B2 thorium monoantimonide(1 1 0) surface, thickness t = 10.8 Å
functional: v2-sregTM
work function: 3.61 eV

In3Ga2Al3P8 (Pm, #6)
functional: DFT-LDA
computed widest gap near the Fermi level: 1.142 eV
computed gap between filled and empty levels: 1.142 eV